First-principles data

When SrBi2O4(100) covered by TiN(100) is calculated with r2SCAN+rVV10 with HSE06 band edges (remark: this method failed a lab check: a barrier's change between two metals on one substrate), the electron barrier is 0.203 eV and the hole barrier is 3.33 eV.